Q: What does PBEsol ΔSCF on r2SCAN+rVV10 geometries give for a surface Co atom (bonded to H and 9 Co; level with the adsorbate-free surface's top heavy atom; one of 3 alike) beside reacted AlHMe2 (split into CH3Al (on Co), H (on Co) and CH3 (on Co)) on clean (0001) surface of cobalt (adsorbate coverage of 1.19 per nm²) (remark: its lab check passed, but had no case like this; its calibration, in a metal, may not carry over; other products may be lower; about the mean of a spin-split line)?
A: The core-level Co 2p3/2 binding energy (from the Fermi level, calibrated to one measured line) is 778.20 eV.